mBEEF predicts that the (10-11) surface of Pd2AuBi4 (R-3m, No. 166) (11.8-Å-thick slab) (remark: doubtful) has a density of electronic states g(E) within roughly 0.2 eV on either side of the Fermi level of 0.309 states/eV per atom.
PBEsol+DMFT predicts that the (110) surface of CoPt2Ni (P4/mmm, No. 123) (5.7-Å-thick slab) has a largest paramagnetic-state d-shell local moment at long times of 1.872 μB and a maximum short-time (τ = 0) d-shell moment of 2.008 μB.
r2SCAN gives the (10-11) surface of Mg4YCu2 (R-3m, No. 166) (12.2-Å-thick slab) (remark: doubtful) a density of electronic states g(E) within roughly 0.2 eV on either side of the Fermi level of 0.387 states/eV per atom.
PET-OMat-S (machine-learned potential) gives a neutral In-on-Rh antisite in RhIn4 (P2/m) (30-atom cell, In-rich) a ΔEf of 0.5 eV.
LDA gives P substituting for Te (next to 4 Ag and 2 Bi) in Ag3BiTe4 (C2/m) (1 in 12) a density of electronic states g(E) within roughly 0.4 eV on either side of the Fermi level of 0.459 states/eV per atom.
PBEsol predicts that a molybdenum-for-platinum substitution in L12 FePt3 (Pm-3m, No. 221) (substitution level 1/24) (remark: not the ground state; doubtful) has a lattice parameter a of 3.856 angstrom, an average distance from the impurity site to the 12 nearest atoms of 2.700 angstrom and a change in cell volume per atom of -0.185 %.
HSE12s+SOC gives Mg2Au3Ag4 (C2/m, No. 12) a density of electronic states g(E) within roughly 0.2 eV on either side of the Fermi level of 0.213 states/eV per atom.
r2SCAN+D4 gives an atomically thin sheet of CaFAt (P4/nmm, No. 129) (3 ML) a cleaving energy of 0.2 J/m^2.
PBEsol gives La substituting for Ca in CaRuZn (C2/m) (1 in 12) a substitution energy E_sub of -0.2 eV.
r2SCAN gives a molybdenum-for-silicon substitution in Zr2Si (I4/mcm, No. 140) (substitution level 1/8) a lattice parameter a of 6.608 angstrom, a unit-cell parameter c of 5.387 angstrom, an average distance from the impurity site to the 10 nearest atoms of 2.814 angstrom and a change in cell volume per atom of 1.048 %.
r2SCAN+SOC predicts that As substituting for Si in HfRh4Zn2Si (P4/mmm) (1 in 4) has a density of electronic states g(E) within roughly 0.4 eV on either side of the Fermi level of 0.257 states/eV per atom.
HSE06 gives a barium-for-strontium substitution in SrRh2B2 (Fddd, No. 70) (substitution level 1/8) a density of electronic states g(E) within roughly 0.4 eV on either side of the Fermi level of 0.143 states/eV per atom.
PBEsol gives a neutral platinum vacancy (site 2 of 5) in VPt12Au3 (P4/mmm, No. 123) (32-atom supercell, referenced to the pure elements) a ΔEf of 0.9 eV.
PBEsol+DMFT gives Cs2RbFeF6 (Fm-3m) a largest paramagnetic-state d-shell local moment at long times of 4.808 μB and a maximum short-time (τ = 0) d-shell moment of 4.826 μB.
r2SCAN+SOC predicts that the (001) surface of TiVGe (P4/nmm, No. 129) (7.0-Å-thick slab) has a magnetization M of 0.5 μ_B/atom.
BEEF-vdW gives SrPd4Bi2 (P42/mnm, No. 136) a density of electronic states g(E) within roughly 0.4 eV on either side of the Fermi level of 0.540 states/eV per atom.
AM05 predicts that Ag2Sb2Se5S (Cm, No. 8) has a calculated bandgap of 0.0 eV.
PET-OMAD-S (machine-learned potential) predicts that Mg2ZrIr3 (Cmmm, No. 65) has an E_form of -0.6 eV/atom.
PET-OMat-S (machine-learned potential) gives Mn3Al9Ga (C2/m, No. 12) (dopant pair: middle) a defect–defect interaction energy (negative if attractive) of 0.001 eV.
TPSSh gives chalcopyrite CdGeAs2 a calculated bandgap of 0.3 eV. Experimentally, it has a band gap of 0.53 eV (chalcopyrite, 298 K).
r2SCAN predicts that the (101) surface of FeCo3Ga2 (P4/mmm, No. 123) (10.8-Å-thick slab) (remark: doubtful) has a magnetization M of 1.2 μ_B/atom.
TASK gives MnSnSe4 (P2/m) a magnetization M of 0.5 μ_B/atom.
r2SCAN+SOC gives TaNb2W2Mo (Cmmm) (remark: doubtful: it includes the strain energy of another functional's geometry) an E_form of -0.1 eV/atom.
HSE06 gives the (110) surface of Ta3W5 (P4/mmm, No. 123) (4.5-Å-thick slab) a vacuum work function of 4.8 eV.
LDA predicts that a neutral In-on-Al antisite (site 3 of 6) in InAl6P4As3 (R3m) (42-atom cell) has a calculated largest energy gap near the Fermi level of 1.149 eV and a calculated gap between the highest occupied and lowest unoccupied levels of 1.149 eV.
PET-OMat-S (machine-learned potential) predicts that Ni10InSn5 (Immm) has a bulk modulus B0 of 134 GPa.
HSE06 gives the (100) surface of RhCo5Ni2 (Pmmn, No. 59) (4.0-Å-thick slab) (remark: doubtful: the cells may be in different spin or electronic states, so their differences needn't come from the stated change) a magnetization M of 1.6 μ_B/atom.
SOGGA predicts that Ba3Sr2SnS6 (C2, No. 5) has a mixing enthalpy with respect to C2/m Ba5SnS6 and C2/m Sr5SnS6 of 7.550 meV atom⁻¹.
HSE06 predicts that the (100) surface of Mn3Zn2Ga2 (C2/m) (4.5 Å film) has a magnetization M of 1.6 μ_B/atom.
PBEsol gives the neutral nitrogen interstitial in Zr6RhAs2 (P31m, No. 157) (27-atom simulation cell) a density of electronic states g(E) within roughly 0.4 eV on either side of the Fermi level of 0.676 states/eV per atom.
HSE06 gives Ba2Ca2Sn2AsP3 (Cm, No. 8) an E_form of -0.9 eV/atom.
r2SCAN predicts that the (010) surface of ScPb2BiO6 (P21/c, No. 14) (5.8-Å-thick slab) has a surface energy per unit area of 0.7 J/m^2.